Calculated properties

Q: What does r2SCAN+rVV10+SOC give for a Cl-on-S substitution (Cl<sub>S</sub>) (next to 2 Mo and 1 V) in ZrMo<sub>2</sub>VS<sub>8</sub> (Pmm2) (1/16 substitution)?
A: The average DOS within approximately ±0.4 eV of the Fermi level is 0.400 states/eV per atom.

Task: estimate the mBEEF result for a Cr-on-Mo substitution (CrMo) (site 4 of 5) in W<sub>3</sub>Mo<sub>5</sub> (Pmm2) (20% Cr doping).
Answer: average DOS within approximately ±0.4 eV of the Fermi level 0.550 states/eV per atom

Task: estimate the GAM result for a neutral Cu vacancy (VCu) in Ca<sub>3</sub>Pt<sub>3</sub>Cu (Cmcm) (supercell of 42 atoms).
Answer: average DOS within approximately ±0.4 eV of the Fermi level 0.404 states/eV per atom

Task: estimate the LDA result for a neutral In vacancy in ZrIn2Ga (P4/mmm) (32-atom cell).
Answer: average DOS within approximately ±0.4 eV of the Fermi level 0.478 states/eV per atom